Simulation summary

| compound | case | theory | remark | energy change on moving the solute from a substitutional site in bulk MoSi₂ to the most stable segregation site [eV] |
|---|---|---|---|---|
| Ru substituting on the Si site at the (211) twin interface in C11b-type MoSi₂ | 0.85 nm² per solute atom | DFT (r2SCAN) | not checked against measurements; may not be fully relaxed; the solute relaxes over 1 Å off that site | -2.83 |